Computed values

Within PBEsol, In replacing Ag in MgLaAg2 (P6_3/mmc) (1 in every 16 substituted) is found to have a D(E) averaged from about 0.4 eV below to about 0.4 eV above EF of 0.689 states/eV per atom.
Within HSE06, the neutral Sc vacancy (4-fold site) in Sc2InN (Cmcm) (32-atom host supercell) is found to have a D(E) averaged from about 0.4 eV below to about 0.4 eV above EF of 0.383 states/eV per atom.
Within PBEsol, BaMg2AgIn (I4mm) is found to have a D(E) averaged from about 0.4 eV below to about 0.4 eV above EF of 0.704 states/eV per atom.
A neutral Au vacancy (site 2 of 2) in Sr2Au6AgZn (C2/m) (30-atom cell) was studied in r2SCAN, where its D(E) averaged from about 0.4 eV below to about 0.4 eV above EF equals 0.352 states/eV per atom.